DFT results

| crystal | space group | functional | remark | result |
|---|---|---|---|---|
| Ag1 Te1 Tl1(001) surface | Pnma | r²SCAN | perhaps lowered by a distortion | surface energy 0.28 J m-2 |
| arsenic | I2₁3 | r²SCAN+rVV10 | - | magnetic moment 0.00 μ_B/atom |